## amorphous SiO2 with 4.1 OH per nm², reaction O-H* + Ir(MeCp)(chd) → O-Ir(MeCp)(chd·H)* (Ir(MeCp)(chd) = (1,3-cyclohexadiene)(methylcyclopentadienyl)iridium), 1.45 nm² cell
r2SCAN+rVV10 results
remark: one patch of a glass that a learned potential made; the slab has a lower form
length of the new H-C bond in the product: 1.09 Å
length of the new Ir-O bond in the product: 2.11 Å